Calculated properties

Task: estimate the PBEsol result for zinc-blende-type AlN alloyed with Li and Ta at cation fractions of 16.7% and 16.7%, respectively (relaxed lattice parameters and positions (zero stress), one Al32Li8Ta8N48 SQS, no configurational averaging) (remark: the same calculation in HSE06 missed its lab check).
Answer: computed E_gap (counting any defect levels) 0.69 eV

Q: What does r2SCAN give for zinc-blende-type AlN alloyed with Mg and Ge at cation fractions of 12.5% and 12.5%, respectively (relaxed lattice parameters and positions (zero stress), one Al36Mg6Ge6N48 SQS, no configurational averaging) (remark: the same calculation in HSE06 missed its lab check)?
A: The computed E_gap (counting any defect levels) is 3.03 eV.

Task: estimate the HSE06 on r2SCAN+rVV10 geometries result for In-substituted GaN in the layered hexagonal phase, kept flat, with In at 16.7% cation-site occupancy (lattice-matched in plane to wurtzite (0001), biaxially strained by 0%, one SQS supercell (Ga40In8N48)) (remark: this method missed its lab check).
Answer: computed E_gap (counting any defect levels) 2.81 eV

Q: What does HSE06 on r2SCAN+rVV10 geometries give for zinc-blende-type GaN alloyed with Ca and Sn at cation fractions of 16.7% and 16.7%, respectively (relaxed lattice parameters and positions (zero stress), one Ga32Ca8Sn8N48 SQS, no configurational averaging) (remark: this method missed its lab check)?
A: The computed E_gap (counting any defect levels) is 1.71 eV.

Task: estimate the r2SCAN+rVV10 result for monolayer ZrSe2 on a polar monolayer of α-In2Se3-type Ga2Se3 (1×1 on 1×1 cells, the polar layer strained to fit, the polar layer's dipole towards ZrSe2, which lies on its fourfold side) (remark: not checked against measurements; rough, as the gap is nearly or fully closed).
Answer: computed E_gap 0.03 eV

Task: estimate the LDA result for Al-W co-doped Pbcn HfO2 (6.25 cat.% Al, 3.12 cat.% W) (relaxed lattice parameters and positions (zero stress), one Hf29Al2WO64 SQS, no configurational averaging) (remark: not checked against measurements).
Answer: computed E_gap (counting any defect levels) 2.92 eV

Task: estimate the r2SCAN result for wurtzite GaN with Sb on 16.7% of the cation sites (stress-free, one quasi-random Ga40Sb8N48 cell) (remark: the same calculation in HSE06 missed its lab check).
Answer: computed E_gap (counting any defect levels) 0.46 eV

Q: What does HSE06 on r2SCAN+rVV10 geometries give for Hf0.5Zr0.5O2:(Y,W) in the polar Pca2₁ phase, on 6.25% and 3.12% of cation sites respectively (mechanically free, single SQS configuration Zr15Hf14Y2WO64, uniform polarization flip, spacer layers turn polar and polar layers turn into spacers)?
A: The computed E_gap (at the transition state) is 4.29 eV.

Task: estimate the PBEsol result for antipolar Pbca-Hf0.5Zr0.5O2 with 18.8% of the host cations replaced by europium and 4.69% of the oxygen sites left vacant to compensate (relaxed lattice parameters and positions (zero stress), one Hf13Zr13Eu6O61 SQS, no configurational averaging) (remark: not checked against measurements; the antipolar phase is strongly distorted; a more distorted form of the stress-free antipolar phase is lower; 4f levels left out).
Answer: computed E_gap (counting any defect levels) 3.76 eV

Task: estimate the HSE06 result for Pca2₁ ZrO2 with 6.25% Sc on cation sites and 3.12% Cl on anion sites (relaxed lattice parameters and positions (zero stress), one Zr30Sc2O62Cl2 SQS, no configurational averaging) (remark: not checked against measurements).
Answer: computed E_gap (counting any defect levels) 5.43 eV

Task: estimate the HSE06 on r2SCAN+rVV10 geometries result for Hf0.5Zr0.5O2:Lu (Pca2₁, 6.25% cation-site substitution, 1.56% of O sites vacant for charge balance) (Hf15Zr15Lu2O63 SQS (one configuration), (111) film strained biaxially by 0%, collective polarization reversal with role reversal of polar and spacer layers).
Answer: computed E_gap (at the transition state) 5.28 eV

Task: estimate the HSE06 on r2SCAN+rVV10 geometries result for an antiparallel bilayer of MgBr2 on GaSe in AbbA CbA stacking (sites lettered from the bottom, anions in capitals, strained to a common lattice) (remark: not checked against measurements).
Answer: computed E_gap 2.78 eV

Q: What does HSE06 on r2SCAN+rVV10 geometries give for polar orthorhombic HfO2 (space group 29) with a cation-site Ce fraction of 12.5% ((001) epitaxial film, -2% biaxial strain, alloy modeled by one Hf28Ce4O64 SQS, polarization reversal of 32 formula units along the lowest path found without constraints)?
A: The computed E_gap (at the transition state) is 4.02 eV.

Task: estimate the HSE06 on r2SCAN+rVV10 geometries result for zinc blende Al0.75Sc0.25N with Mg on 4.17% of the cation sites and Hf on 4.17% of the cation sites (stress-free, one quasi-random Al32Sc12Hf2Mg2N48 cell) (remark: this method missed its lab check).
Answer: computed E_gap (counting any defect levels) 3.68 eV

Q: What does optB86b-vdW give for a parallel bilayer of CdI2-type ZnBr2 on HfSe2 in AbC AbC stacking (registry given bottom first, anions in caps, strained to a shared lattice constant a) (remark: not checked against measurements)?
A: The computed E_gap is 0.49 eV.

Task: estimate the HSE06 on r2SCAN+rVV10 geometries result for ZrO2:(Ge,Ti) in the polar Pca2₁ phase, on 6.25% and 6.25% of cation sites respectively (zero stress, one Zr28Ge2Ti2O64 SQS supercell, best unconstrained minimum-energy path found for switching 32 f.u.) (remark: the polar phase is strongly distorted).
Answer: computed E_gap (at the transition state) 4.88 eV

Task: estimate the r2SCAN result for zinc-blende-type Al0.75Sc0.25N alloyed with Zn and Zr at cation fractions of 8.33% and 8.33%, respectively (relaxed lattice parameters and positions (zero stress), one Al28Sc12Zr4Zn4N48 SQS, no configurational averaging) (remark: the same calculation in HSE06 missed its lab check).
Answer: computed E_gap (counting any defect levels) 2.37 eV

Q: What does LDA give for antipolar orthorhombic (Pbca) ZrO2 with Ca on 6.25% of the cation sites and W on 6.25% of the cation sites (stress-free, one quasi-random Zr28Ca2W2O64 cell) (remark: not checked against measurements)?
A: The computed E_gap (counting any defect levels) is 2.57 eV.

Q: What does PBEsol give for rutile TiO2 with 1 La for Ti and 1 Cl for O in 16 formula units (lowest arrangement found, stress-free, space group Cm) (remark: not checked against measurements; the rutile cell can't hold a distortion that may lower it; its symmetry isn't settled)?
A: The computed E_gap is 2.17 eV.

Q: What does LDA give for a bilayer of WSiGeN4 (N-Si-N-W-N-Ge-N from the bottom) on WSi2N4 in AbBcBbA CbBaBbC stacking (registry given bottom first, anions in caps, strained to a shared lattice constant a) (remark: not checked against measurements)?
A: The computed E_gap is 1.82 eV.

Q: What does HSE06 on r2SCAN+rVV10 geometries give for P42/nmc-phase ZrO2 whose cation sites are 6.25% Ta and whose anion sites are 3.12% N (relaxed lattice parameters and positions (zero stress), one Zr30Ta2O62N2 SQS, no configurational averaging) (remark: not checked against measurements)?
A: The computed E_gap (counting any defect levels) is 5.13 eV.

Task: estimate the r2SCAN+rVV10 result for HfO2 in the antipolar Pbca structure, dual-substituted on the cation sublattice with 3.12% Sr and 6.25% Nb (relaxed lattice parameters and positions (zero stress), one Hf29Nb2SrO64 SQS, no configurational averaging) (remark: not checked against measurements).
Answer: computed E_gap (counting any defect levels) 3.46 eV

Q: What does HSE06 on r2SCAN+rVV10 geometries give for wurtzite AlN co-doped with Ga (16.7% of cation sites) and Lu (16.7% of cation sites) (cell relaxed to zero stress, single Al32Ga8Lu8N48 SQS, all units switched together via the layered hexagonal phase)?
A: The computed E_gap (at the transition state) is 3.40 eV.

Task: estimate the r2SCAN+rVV10 result for wurtzite GaN with Be on 4.17% of the cation sites and Ge on 4.17% of the cation sites (stress-free, one quasi-random Ga44Be2Ge2N48 cell) (remark: the same calculation in HSE06 missed its lab check).
Answer: computed E_gap (counting any defect levels) 2.34 eV